First-principles data

hexagonal Hf-Rh-Ni-Ga compound Hf3Rh2NiGa3 in P-62m / HSE06 hybrid DFT (remark: doubtful: it includes the strain energy of another functional's geometry) / E_form: -0.91 eV per atom
cubic In-Ni-Bi compound InNiBi in F-43m / HSE06 hybrid DFT (remark: doubtful: it includes the strain energy of another functional's geometry) / E_form: -0.10 eV per atom
rhombohedral Pt-Ni-Al compound Pt2NiAl4 in R-3m / r2SCAN+rVV10 / E_form: -0.92 eV per atom
tetragonal hafnium sulfide (HfS) in I4_1md / HSE06 hybrid DFT (remark: doubtful: it includes the strain energy of another functional's geometry) / E_form: -1.66 eV per atom
trigonal Pt-Ag compound Pt8Ag in P-31m / SevenNet-l3i5 (machine-learned potential) / E_form: 0.01 eV per atom
trigonal barium osmium iron oxide (BaOsFeO6) in P312 / r2SCAN meta-GGA / E_form: -1.72 eV per atom
cubic thallium chloride (TlCl) in Fm-3m / PET-MAD-S 1.6 (machine-learned potential) / E_form: -1.19 eV per atom; vs experimental value: TlCl (CsCl type, Pm-3m): formation enthalpy = -204 kJ/mol
orthorhombic Zr-Rh-In-Ga compound Zr4Rh4InGa3 in Imm2 / r2SCAN meta-GGA / E_form: -0.73 eV per atom